Computed values

amorphous Si3N4 with 4.3 NH2 and 4.3 NH per nm², etch step (*N)3SiF + HCl(g) → (*N)2SiClF + *NH (HCl breaking the Si-N back bond), at the Si that starts bonded to F at 1.61, N at 1.74, N at 1.74 and N at 1.75 Å, whose 1.74 Å bond breaks, 1.16 nm² cell; HSE06-D3(BJ)//r2SCAN+rVV10 (remark: one patch of a glass that a learned potential made; one site of one small amorphous model; the surface is metastable, as it has a lower form); calculated HOMO–LUMO gap of the thin slab before the step, including surface states 4.51 eV; E<sub>HOMO</sub> − E<sub>vac</sub> of the slab before reaction -5.37 eV; E<sub>LUMO</sub> − E<sub>vac</sub> of the slab before reaction -0.86 eV
low-density a-InGaZnO<sub>4</sub> (ρ = 4.75 g/cm³), O atom (bonded to 1 Ga and 2 Zn; 3.92 Å from the defect) at interstitial H (charge +1; as a hydroxyl; nearest metals Ga at 2.4 Å, Zn at 2.5 Å, Zn at 2.7 Å, Zn at 2.7 Å and Zn at 3.2 Å); r2SCAN (remark: such values missed their lab check; a learned potential made the glass); ¹⁷O NMR quadrupolar coupling parameter C_Q 5.44 MHz; η<sub>Q</sub> 0.58
ScPtGe (Pnma), r2SCAN structure, axes b < a < c; r2SCAN with spin–orbit coupling + Boltzmann transport with a constant mean free path (remark: the same calculation in r2SCAN missed its lab check; so anisotropic that a polycrystal's value can lie far from the mean); effective carrier density derived from the magnitude of the averaged Hall coefficient at 295 K 2.51 ×10²² cm⁻³; μ<sub>H</sub>/λ at 295 K (mean free path λ in nm) 1.30 cm²/(V s)
adsorbate-free monoclinic WO<sub>3</sub>(001) surface, ordered monolayer of the phosphonic acid C11H25O3P (R-PO(OH)2 → RPO3H* + H*, R = undecyl, H* on a surface anion), 3.69 molecules/nm², 2 per cell; rev-vdW-DF2 (remark: this kind of calculation missed its lab check; protons moved, so the layer isn't quite the equation's product); ML thickness (top atom of uncoated substrate to top atom of film, leaving out H) 10.8 Å
Si (Fd-3m), ordered alloy with Mg on 1 of 16 Si sites, neutral Si15Mg cell of symmetry F-43m, in shear on (111) along [11-2], other stresses relaxed; r2SCAN; shear component of the Cauchy stress at an imposed shear strain of 1.4% 0.44 GPa; shear component of the Cauchy stress at an imposed shear strain of 3.5% 1.08 GPa; shear component of the Cauchy stress at an imposed shear strain of 7% 2.20 GPa; shear component of the Cauchy stress at an imposed shear strain of 10.5% 3.29 GPa; shear component of the Cauchy stress at an imposed shear strain of 14% 4.23 GPa; shear component of the Cauchy stress at an imposed shear strain of 17.5% 4.94 GPa
SiN* ⟶ N* + Si* dissociation on the Si-terminated (111) facet of CoSi<sub>2</sub>; rev-vdW-DF2 (remark: this method missed its lab check; the surface itself rearranges); E<sub>a</sub> from the adsorbed reactant 1.26 eV
ReF(g) + e⁻ → Re(g) + F⁻(g); B2GP-PLYP-D3(BJ)//ωB97X-D3(BJ) (remark: not checked against measurements; includes a large, rough spin-orbit shift; a ground state's spin is unsure); 0 K thermochemical limit for the reaction 1.06 eV
gas-phase dissociation SiF3(OiPr) → SiF3 + OiPr; B2GP-PLYP-D3(BJ)//ωB97X-D3(BJ) (remark: not checked against measurements); BDE at 0 K 5.48 eV
amorphous InGaZnO_x (In/Ga/Zn molar ratio 2/2/1), O atom (bonded to 1 In and 2 Ga at 1.85 to 2.42 Å), pristine, quenched model 8; r2SCAN (remark: such values missed their lab check; a learned potential made the glass); ¹⁷O NMR quadrupolar coupling parameter C_Q 3.40 MHz; η<sub>Q</sub> 0.39
one palladium atom on free-standing graphene with a single carbon vacancy whose 3 rim atoms are replaced by nitrogen; RPBE on r2SCAN+rVV10 geometries (remark: not checked against measurements); cross-layer diffusion barrier starting at the landing site 2.93 eV
amorphous InGaZnO_x (In/Ga/Zn molar ratio 1/4/1), In atom (bonded to 6 O; 3.98 Å from the defect) at an O vacancy (charge 0; the missing O was bonded to 1 In and 2 Ga; nearest metals Ga at 1.3 Å, Ga at 1.6 Å, In at 2.2 Å, In at 3.4 Å and Ga at 3.4 Å); HSE06 on r2SCAN geometries (remark: such values missed their lab check, which had only other elements; a learned potential made the glass); ¹¹⁵In quadrupolar coupling constant C_Q -148 MHz
Cu native-oxide surrogate, Cu<sub>2</sub>O(100) with 5.6 bridging OH per square nanometer, reaction O-H* + HfCp(OMe)3 → O-Hf(C5H5)(OMe)2* + MeOH (HfCp(OMe)3 = (cyclopentadienyl)trimethoxohafnium), 10 Pa gas pressure, 1.43 nm² cell; transition-state theory on optB88-vdW//r2SCAN+rVV10 (remark: r2SCAN+rVV10 missed its lab check on sticking probabilities); activation energy of the reaction from the adsorbed state, from the local Arrhenius slope at 250 °C 0.12 eV; log10 of the forward rate constant from the adsorbed state (s⁻¹) at 250 °C 12.3; log10 k<sub>r</sub> (reverse reaction, k<sub>r</sub> in s⁻¹) at 250 °C 9.3; log10 of the reaction probability at 250 °C 0.0